DFT results

uncovered (0001) face of ruthenium, surface Ru atom (bonded to 9 Ru, and to Si of the adsorbate; level with the adsorbate-free surface's top heavy atom; one of 2 alike) beside reacted SiI4 (split into Si (on Ru) and 4 × I (on Ru)), coverage 0.99 per nm² by r2SCAN+rVV10 (remark: other products may be lower) => shortest Ru-Ru bond distance 2.57 Å, longest Ru–Ru bond 2.82 Å, Ru–Si bond length to the adsorbate 2.30 Å